Na2MgMn2P2F2 (I4/mmm), (101) surface / r2SCAN meta-GGA / work function φ 2.99 eV
Ti4ZnN2 (Cmcm), (130) surface / r2SCAN meta-GGA / work function φ 3.80 eV